Calculated properties

1. Ba4Zn in I4/m: HSE formation energy -0.06 eV/atom